crystal	space group	functional	remark	frequency of the lowest Γ-point optical mode (negative values denote imaginary frequencies) [cm-1]
tetragonal intermetallic Nb5W4Co	P4/mmm	GGA-PBEsol	not the ground state; doubtful	42.59